compound	symmetry	system	theory	result
Ti₂Te	C2/m	-	r2SCAN meta-GGA	mean atomic volume 20.6 A^3/atom
ordered In₀.₆Ga₀.₄Sb	I4̄m2	-	SevenNet-l3i5 (machine-learned potential)	Hill shear modulus 14.27 GPa; Hill-averaged Young's modulus 37.49 GPa; elastic stiffness constant C11 56.16 GPa; elastic stiffness constant C12 19.48 GPa; elastic stiffness constant C13 25.78 GPa; elastic stiffness constant C33 46.95 GPa
CsCl-type VRu	-	relaxed from the CsCl structure type	MS2	mean density of states in a window of roughly ±0.2 eV centred on EF 1.560 states/eV per atom; ⟨vF⟩ 3.228 10⁵ m/s
SrPdP	P6₃/mmc	-	MACE-MPA-0 (machine-learned potential)	Hill shear modulus 30.63 GPa; Hill-averaged Young's modulus 80.83 GPa; elastic stiffness constant C11 136.7 GPa; elastic stiffness constant C12 75.86 GPa; elastic stiffness constant C13 42.54 GPa; elastic stiffness constant C33 97.59 GPa